Calculated properties

AlB2-type NbB2, (0001) plane strained biaxially by +1.2%; optB88-vdW; volume per atom 9.5 Å³/atom
CuSnO2 in P4mm, +3% uniaxial strain along [001]; PBE+D3(BJ) (remark: doubtful); lattice parameter c 4.181 angstrom
SnZn2SiO6 in R3; MACE-MPA-0 (machine-learned potential); lowest zone-center optical phonon frequency (negative if imaginary) 95.14 1/cm
Mg3SSe2 in Imm2; GLLB-SC; m_e* 0.26 m0
SiC in P63/mmc; RPBE+D3; near-Fermi-level density of states (DOS, window half-width ≈ 0.2 eV) 0.113 states/eV per atom; total-energy difference E − E_Cm 38.30 meV atom⁻¹
GaBP2 in P3m1; MACE-MPA-0 (machine-learned potential); enthalpy of formation -0.12 eV per atom
Hf4Se5Te3 in Cm, Cm ordered phase, 33% dissimilar pairs; PBE+D3(BJ); cell length a 26.15 angstrom; unit-cell edge length b 3.757 angstrom; lattice parameter c 6.526 angstrom; density 7.975 g/cm^3; mean nearest-neighbor separation 2.715 angstrom; ∠(a, c) of the conventional cell 104.4 degrees
PbCsCl2Br in P4/mmm, (100) plane strained biaxially by -1.2%; PET-OMAD-S+D3(BJ) (machine-learned potential); elastic strain energy 2.268 meV atom⁻¹; ⟨σ_∥⟩ (tension positive) -0.878 GPa
AlGaIn2O6 in Cm, +1.12% [100]/[010] shear strain; PBEsol (remark: doubtful: the differences between the cells may be largely numerical noise or rounding); m_e* 0.25 m0
Ti3HfO8 in Pmmm, ε_[010] = +0.8%, uniaxial; GFN1-xTB (tight binding); volume per atom 9.8 Å³/atom
SnRb2BrClI4 in I4mm; PBE; volume per atom 42.9 Å³/atom
HfSSe in P-6m2; optB88-vdW; volume per atom 23.8 Å³/atom
TiZrO4 in I-4m2, (001) plane strained biaxially by -1%; LDA; cell length a 3.822 angstrom; lattice parameter c 10.22 angstrom; density 4.519 g/cm^3; mean nearest-neighbor separation 1.961 angstrom; shortest Ti–X distance (X in the first shell) 1.949 angstrom; distance from titanium to the furthest atom in its first coordination sphere 1.959 angstrom; vs experiment: unstrained TiZrO4 (orthorhombic, Pbcn): density 5.15 g/cm³ (theoretical density from unit cell)
CdMgSe2 in I-42d; PBEsol; lowest zone-center optical phonon frequency (negative if imaginary) 48.99 1/cm; ⟨ε_∞⟩ 5.894
CdBr2, sheet; r2SCAN; E_vac − E_CBM 3.69 eV
Mg3ZnTe4 in R-3m; PBE (remark: doubtful); near-Fermi-level density of states (DOS, window half-width ≈ 0.2 eV) 0.144 states/eV per atom